Simulation summary

* OH-terminated amorphous SiO2 (4.1 OH nm⁻²), surface O atom (bonded to Si, and to Mo of the adsorbate; 0.5 Å below the adsorbate-free surface's top heavy atom; one of 2 alike) beside the adsorbed product of the step O-H* + (O)2MoCl3* → (O)3MoCl2* + HCl (earlier: MoCl5 binds at O-H and loses Cl as HCl, then the grafted group loses Cl as HCl to another O-H), surface coverage 0.69 nm⁻²: HSE06 ΔSCF on r2SCAN+rVV10 geometries (remark: its lab check passed, but had no case like this; one small patch, and a learned potential made the glass; the surface is metastable, as it has a lower form; the product may have lower forms) O 1s core-level binding energy (CLBE, from the surface's pre-adsorption vacuum level, aligned to one measured peak) 537.74 eV, binding energy offset of the oxygen 1s photoemission peak from the substrate's own peak -0.43 eV